Calculations on trigonal intermetallic Zr2PdCu3Al2 (P3m1, no. 156) with EAM (force field) yield a bulk modulus K of 104 GPa.
With GFN1-xTB (tight binding), we obtain for tetragonal Sn2PbSi5 (tin lead silicide) (P-42m, no. 111) a mean atomic volume of 27 Å3/atom.